First-principles data

[DFT (r2SCAN)] Cu2Al2S3O in Pm: average volume per atom = 15.1 A^3/atom
[DFT-LDA] cesium lead thallium chloride (CsPbTlCl6) in P312, -1% biaxial strain in the (11-20) plane (remark: doubtful: it relaxed to a cell whose proportions differ from the given one's by over 8%): average volume per atom = 33.3 A^3/atom